{"formula": "K5(NO2)(OH)4", "sg": "P1", "xc": "HSE06+D3", "E_f [eV/atom]": -1.31}
{"formula": "Ga₂Li", "sg": "Imma", "xc": "r²SCAN", "E_f [eV/atom]": -0.27}
{"formula": "Al₂Zn₂La", "sg": "I4/mmm", "xc": "PBEsol", "E_f [eV/atom]": -0.45}
{"formula": "TiGePo", "sg": "R-3m", "xc": "r2SCAN+rVV10", "E_f [eV/atom]": -0.42}
{"formula": "AuZnGe", "sg": "F-43m", "xc": "LDA", "E_f [eV/atom]": -0.10}
{"formula": "SnHgSr", "sg": "P6₃mc", "xc": "r²SCAN", "E_f [eV/atom]": -0.65}
{"formula": "Pd₂MnH", "sg": "I4̄m2", "xc": "r²SCAN", "E_f [eV/atom]": -0.31}
{"formula": "zirconium silicon telluride", "sg": "P4/nmm", "xc": "rev-vdW-DF2", "E_f [eV/atom]": -0.83}
{"formula": "Ta₇B₄C₄", "sg": "Immm", "xc": "r2SCAN+rVV10", "E_f [eV/atom]": -0.79}
{"formula": "ZnTiMoO6", "sg": "R3", "xc": "r²SCAN", "E_f [eV/atom]": -2.34}
{"formula": "NaKB₂O₄", "sg": "R3", "xc": "r²SCAN", "E_f [eV/atom]": -2.42}
{"formula": "PtNiTe₂", "sg": "R3m", "xc": "r2SCAN+rVV10", "E_f [eV/atom]": -0.19}
{"formula": "dihafnium sulfide", "sg": "P6₃/mmc", "xc": "HSE06+D3", "E_f [eV/atom]": -1.27}
{"formula": "ScInOBr2", "sg": "Cmcm", "xc": "r2SCAN+rVV10", "E_f [eV/atom]": -2.03}
{"formula": "brucite magnesium dihydroxide", "xc": "HSE06+D3", "E_f [eV/atom]": -1.85, "measured": "formation enthalpy = -924.54 kJ/mol (298.15 K)"}
{"formula": "thorium titanate", "sg": "C2/c", "xc": "r²SCAN", "E_f [eV/atom]": -3.61, "measured": "ThTi2O6 (brannerite, C2/m): formation enthalpy = -3095 kJ/mol (drop solution calorimetry)"}
{"formula": "PbHgTb", "sg": "Cmmm", "xc": "r²SCAN", "E_f [eV/atom]": -0.54}
{"formula": "scandium(III) chloride", "sg": "Pm3̄m", "xc": "r²SCAN", "E_f [eV/atom]": -2.32, "measured": "ScCl3 (R-3): formation enthalpy = -925.1 kJ/mol (298 K)"}
{"formula": "Ti₄CaN₅", "sg": "R3̄m", "xc": "r²SCAN", "E_f [eV/atom]": -1.82}
{"formula": "AlLaH₆", "sg": "R3̄m", "xc": "r²SCAN", "E_f [eV/atom]": -0.42}
{"formula": "TlSr₂N", "sg": "Cmcm", "xc": "r2SCAN+rVV10", "E_f [eV/atom]": -0.66}
{"formula": "LiBa2CuAs2", "sg": "P-6m2", "xc": "PBE", "E_f [eV/atom]": -0.87}
{"formula": "NbTa₆Ge", "sg": "Pmm2", "xc": "r²SCAN", "E_f [eV/atom]": -0.14}
{"formula": "CeNBr", "sg": "P4/nmm", "xc": "r2SCAN+rVV10", "E_f [eV/atom]": -1.99}